{"formula": "InAl3P4", "sg": "P-43m", "case": "Na(In), ordered alloy, chemical potentials referenced to the elemental phases", "xc": "HSE06", "remark": "not checked against measurements", "formation energy with Fermi level in mid gap [eV]": 2.47, "most stable charge with Fermi level in mid gap [e]": -2, "formation energy with Fermi level at valence band top (charge +1) [eV]": 2.85, "formation energy with Fermi level at valence band top (charge 0) [eV]": 3.10, "formation energy with Fermi level at valence band top (charge -1) [eV]": 3.78, "formation energy with Fermi level at valence band top (charge -2) [eV]": 4.87}